* PtPd3Al3Ge in R3, In at the Pd position (In_Pd), 1 in 12: mBEEF electronic density of states near the Fermi level (within about 0.4 eV) 0.302 states/eV per atom
* VIr2Zn in P4/mmm: rev-vdW-DF2 electronic density of states near the Fermi level (within about 0.4 eV) 0.739 states/eV per atom
* SrLa2AlO in P4/mmm: r2SCAN+D3(BJ)-ATM electronic density of states near the Fermi level (within about 0.4 eV) 0.475 states/eV per atom
* Ta3MoS7Se in R3m: DFT (LDA) electronic density of states near the Fermi level (within about 0.4 eV) 0.517 states/eV per atom
* Mo2Cr3Fe in R-3m, W at the Mo position (W_Mo), 1 in 8: DFT-HSE06 electronic density of states near the Fermi level (within about 0.4 eV) 0.747 states/eV per atom
* MgScPd5Pt in I212121: DFT-r2SCAN electronic density of states near the Fermi level (within about 0.4 eV) 0.796 states/eV per atom, mixing enthalpy with respect to P4/mmm MgScPd6 and P4/mmm MgScPt6 -2.537 meV/atom
* Y2InSn2 in P4/mbm, neutral Y antisite on the In site (Y_In), 30-atom cell: DFT-r2SCAN electronic density of states near the Fermi level (within about 0.4 eV) 0.554 states/eV per atom
* BaZnAl3 in I4mm, neutral Al interstitial (Al_i), 45-atom cell: DFT-PBEsol electronic density of states near the Fermi level (within about 0.4 eV) 0.324 states/eV per atom
* Ba2CuZn3Sn4 in P-4m2: DFT-r2SCAN electronic density of states near the Fermi level (within about 0.4 eV) 0.308 states/eV per atom
* Ti4AuAsN2 in P-6m2, Ge substituting for As, 1 in 4: optB86b-vdW electronic density of states near the Fermi level (within about 0.4 eV) 0.584 states/eV per atom
* Sc4Ru3In in P4/mmm, Mg at the Sc position (Mg_Sc), 1 in 16: DFT-r2SCAN electronic density of states near the Fermi level (within about 0.4 eV) 0.498 states/eV per atom
* La2PtGe3 in Pmm2, Sr at the La position (Sr_La) (next to 8 Ge and 4 Pt), 1 in 8: rVV10 electronic density of states near the Fermi level (within about 0.4 eV) 0.477 states/eV per atom